HSE06 on r²SCAN geometries gives an O atom (bonded to 1 In and 3 Ga at 1.93 to 2.44 Å) in amorphous InGaZnO₄ cooled from the melt at 270 K/ps (no defects, quench #4) (remark: such values missed their lab check; a learned potential made the glass) a quadrupole coupling C_Q of ¹⁷O of -3.56 MHz.